DFT results

1. α-AlF3(01-12), five-coordinated site, reaction Al* + 3 F* + Hhfac(g) → Al vacancy + AlF2(hfac)(g) + HF(g) at a top Al atom (originally bonded to 5 F), cell area 1.92 nm²: HSE06-D3(BJ)//r2SCAN+rVV10 (remark: r2SCAN+rVV10 missed its lab check on which materials etch) overall reaction energy per atom removed 4.30 eV
2. bulk MnCl2 (R-3m), etch reaction MnCl2(s) + PMe3(g) → MnCl2(PMe3)(g): RPBE//r2SCAN+rVV10 (remark: only r2SCAN+rVV10 has a lab check's verdict) overall reaction energy per atom removed 0.05 eV
3. adsorbate-free m-ZrO2(-111), reaction Zr* + 4 HCOOH(g) → Zr vacancy holding 4 H + Zr(HCOO)4(g) at a top Zr atom (originally bonded to 6 O), cell area 1.33 nm²: HSE06-D3(BJ)//r2SCAN+rVV10 (remark: r2SCAN+rVV10 missed its lab check on which materials etch) overall reaction energy per atom removed -1.16 eV
4. HfF4(100) with a single HfF4 unit added, reaction Hf* + 4 F* + 3 SiBr4(g) → HfFBr3(g) + 3 SiFBr3(g) at the added Hf atom (originally bonded to 6 F), cell area 1.52 nm²: rev-vdW-DF2//r2SCAN+rVV10 (remark: r2SCAN+rVV10 missed its lab check on which materials etch) overall reaction energy per atom removed 0.60 eV
5. bulk GaF3 (R-3c), etch reaction GaF3(s) + PMe3(g) → GaF3(PMe3)(g): ωB97M-V//r2SCAN+rVV10 (remark: only r2SCAN+rVV10 has a lab check's verdict) overall reaction energy per atom removed 1.06 eV
6. (110) facet of ZnF2, reaction Zn* + 2 F* + TMEDA(g) → Zn vacancy + ZnF2(TMEDA)(g) (TMEDA = tetramethylethylenediamine) at a top Zn atom (originally bonded to 5 F), cell area 1.65 nm²: ωB97M-V//r2SCAN+rVV10 (remark: not checked against measurements) overall reaction energy per atom removed 1.98 eV
7. LaCl3(s) (P63/m), etch reaction LaCl3(s) + 3 H2(g) → LaH3(g) + 3 HCl(g): ωB97M-V//r2SCAN+rVV10 (remark: only r2SCAN+rVV10 has a lab check's verdict) overall reaction energy per atom removed 11.01 eV
8. amorphous Al2O3 with 7.2 F per nm², reaction Al* + 3 F* + 2 HCOOH(g) → Al vacancy + AlF(HCOO)2(g) + 2 HF(g) at a top Al atom (originally bonded to 2 O and 2 F), 1.11 nm² cell: RPBE//r2SCAN+rVV10 (remark: r2SCAN+rVV10 missed its lab check on which materials etch; one patch of a glass that a learned potential made; the surface is metastable, as it has a lower form) overall reaction energy per atom removed 1.86 eV
9. fivefold-coordinated site on ScF3(100), reaction Sc* + 3 F* + SiCl4(g) → Sc vacancy + ScF2Cl(g) + SiFCl3(g) at a top Sc atom (originally bonded to 5 F), cell area 1.62 nm²: RPBE//r2SCAN+rVV10 (remark: r2SCAN+rVV10 missed its lab check on which materials etch; the vacancy's form may be peculiar to r2SCAN+rVV10) overall reaction energy per atom removed 4.31 eV
10. bulk MgO (Fm-3m), etch reaction MgO(s) + 2 HCl(g) + CO(g) → MgCl2(CO)(g) + H2O(g): RPBE//r2SCAN+rVV10 (remark: only r2SCAN+rVV10 has a lab check's verdict) overall reaction energy per atom removed 0.27 eV
11. β-ZrF4(100) plus one ZrF4 formula unit, reaction Zr* + 4 F* + 2 Zn(C2H5)2(g) → ZrF2(C2H5)2(g) + 2 ZnF(C2H5)(g) at the added Zr atom (originally bonded to 6 F), cell area 1.54 nm²: ωB97M-V//r2SCAN+rVV10 (remark: r2SCAN+rVV10 missed its lab check on which materials etch) overall reaction energy per atom removed 4.45 eV
12. fluorinated β-Ga2O3 (010) surface with an F coverage of 11.6 nm⁻², reaction Ga* + 3 F* + 2 PEt3(g) → Ga vacancy + GaF3(PEt3)2(g) at a top Ga atom (originally bonded to 3 F and 2 O), cell area 1.37 nm²: r2SCAN+rVV10 (remark: not checked against measurements; the surface is metastable, as it has a lower form) overall reaction energy per atom removed 2.15 eV